DFT results

When the H-O pair (interstitial H and O off-centre on a vacant Ni site) in nickel monosilicide (Pnma, #62) (MnP prototype, 96-site cell, d = 2.53 Å, non-overlapping host neighbour shells, H neighbours: 1 Si + 2 Ni, O neighbours: 3 Si) is calculated with r2SCAN, the distance of the oxygen atom from its nominal lattice position is 1.12 Å.